Computed values

[HSE06] cubic monocalcium silicate perovskite (space group Pm-3m), Ta_Ca defect, 1 out of 8 (remark: doubtful: it includes the strain energy of another functional's geometry): substitution energy E_sub = 9.42 eV
[vdW-DF3-opt2] CuBa2O3 (space group Immm), Hf_Cu defect, 1 out of 5 (remark: doubtful: it includes the strain energy of another functional's geometry): substitution energy E_sub = -4.67 eV
[optB86b-vdW] Al5Ni (space group I4/mcm), Sn_Al defect (10-fold site), 1 out of 40 (remark: doubtful: it includes the strain energy of another functional's geometry): substitution energy E_sub = 1.06 eV
[r2SCAN] NbTe4 (niobium tetratelluride) (space group C2/c), Lu_Nb defect, 1 out of 6: substitution energy E_sub = -1.81 eV
[HSE06+D3(BJ)] ordered AlTe0.5Se0.5 (space group P3m1), Cd_Al defect (site 2 of 4), 1 out of 16 (remark: doubtful: it includes the strain energy of another functional's geometry): substitution energy E_sub = 1.09 eV
[SevenNet-l3i5 (machine-learned potential)] NbHf2Al4C6 (space group R-3m), Zr_Hf defect, 1 out of 8: substitution energy E_sub = 0.29 eV
[r2SCAN] GaZnIr2 (space group Fm-3m), Sn_Ga defect, 1 out of 8: substitution energy E_sub = 0.80 eV
[mBEEF] CoK2CsO2 (space group I4/mmm), Ba_Cs defect, 1 out of 5 (remark: doubtful: it includes the strain energy of another functional's geometry): substitution energy E_sub = 0.76 eV
[SCAN+rVV10] antiperovskite InNi3N, Al_In defect, 1 out of 8 (remark: doubtful: it includes the strain energy of another functional's geometry): substitution energy E_sub = -0.81 eV
[r2SCAN] TaZnAl2 (space group P4/mmm), Mo substituting for Ta, 1 in 8: substitution energy E_sub = 0.37 eV
[MACE-MPA-0 (machine-learned potential)] rhombohedral barium metatitanate, Cd_Ti defect, 1 out of 7: substitution energy E_sub = 8.35 eV
[rVV10] tetradymite-type Sb2SeTe2 (space group R-3m), Ag substituting for Sb, 1 in 14 (remark: doubtful): substitution energy E_sub = 0.89 eV
[HSE06] stannite copper cadmium tin sulphide (space group I-42m), Au_Cu defect, 1 out of 8 (remark: doubtful: it includes the strain energy of another functional's geometry): substitution energy E_sub = 1.05 eV
[WC] Pt2AuTe3 (space group P-3m1), S substituting for Te, 1 in 18 (remark: doubtful: it includes the strain energy of another functional's geometry): substitution energy E_sub = -0.43 eV
[rev-vdW-DF2] ZrNbW4 (space group F-43m), Ta substituting for Zr, 1 in 4 (remark: doubtful: it includes the strain energy of another functional's geometry): substitution energy E_sub = 0.71 eV
[vdW-DF] CsClF2 (space group R-3m), I_Cl defect, 1 out of 8 (remark: doubtful: it includes the strain energy of another functional's geometry): substitution energy E_sub = -0.90 eV
[HSE06] CuHf2As4 (space group P-4m2), Ag_Cu defect, 1 out of 4: substitution energy E_sub = 0.57 eV
[r2SCAN] VCu3Ba2S6 (space group C2/c), P_S defect (4-fold site), 1 out of 12: substitution energy E_sub = 1.40 eV
[r2SCAN] CdMgSSe (space group Pm), Cl_S defect (next to 3 Cd and 1 Mg), 1 out of 8: substitution energy E_sub = 1.01 eV
[rev-vdW-DF2] TaNb2WS8 (space group Pmm2), Sb substituting for S (next to 1 Nb and 2 Ta), 1 in 16 (remark: doubtful: it includes the strain energy of another functional's geometry): substitution energy E_sub = 2.48 eV
[HSE06] Sn2GeSeTe2 (space group P3m1), P_Se defect (next to 6 Sn), 1 out of 6 (remark: doubtful: it includes the strain energy of another functional's geometry): substitution energy E_sub = 1.20 eV
[PET-OMAD-S (machine-learned potential)] Sn2GeSi9 (space group P1), P substituting for Sn (next to 2 Ge and 2 Si), 1 in 4: substitution energy E_sub = 0.02 eV
[LDA] Ni2MgSi2 (space group I4/mmm), Zn_Si defect, 1 out of 10 (remark: doubtful: it includes the strain energy of another functional's geometry): substitution energy E_sub = 0.87 eV
[PET-OMat-S (machine-learned potential)] AlGa3N3P (space group Pm), Zn_Ga defect (site 1 of 3), 1 out of 12: substitution energy E_sub = 0.67 eV
[PBEsol] AgBC4N4 (space group P-43m), Zn substituting for N, 1 in 16: substitution energy E_sub = 5.29 eV
[r2SCAN] BiAuOSe (space group P21), Te_Se defect (site 1 of 2), 1 out of 8 (remark: doubtful: it includes the strain energy of another functional's geometry): substitution energy E_sub = 0.39 eV
[PET-OMat-S (machine-learned potential)] ordered Sn0.5Ge6.5C (space group Cm), As_Ge defect (site 1 of 13), 1 out of 39: substitution energy E_sub = 0.29 eV
[PET-OMat-S (machine-learned potential)] NiRhLaP2 (space group Cmme), Al_Ni defect, 1 out of 6: substitution energy E_sub = 1.52 eV
[PBEsol] Pd12W (space group Im-3), Zn_Pd defect, 1 out of 24: substitution energy E_sub = -0.99 eV
[HSE06] BaPt2Ga2 (space group I4/mmm), K substituting for Ba, 1 in 5 (remark: doubtful: it includes the strain energy of another functional's geometry): substitution energy E_sub = 1.83 eV
[r2SCAN] GaPSe3Te (space group P1), Si_Ga defect, 1 out of 6: substitution energy E_sub = 1.56 eV
[r2SCAN+SOC] rock-salt InAs (space group Fm-3m), Bi substituting for As, 1 in 16 (remark: doubtful: it includes the strain energy of another functional's geometry): substitution energy E_sub = 0.43 eV